Simulation summary

Calculations on a Fe$_{6}$Ga(0001) slab (No. 166) (film thickness 11.4 Å) with r²SCAN yield a surface energy of 2.88 J/m².